Simulation summary

PET-MAD-S 1.6 (machine-learned potential) predicts that FrKScAgCl<sub>6</sub> [F-43m] (remark: doubtful: the cell and its end members may not have kept one structure) has an energy of mixing from Fr2ScAgCl6 and K2ScAgCl6 in the Fm-3m structure of -7.301 meV/atom.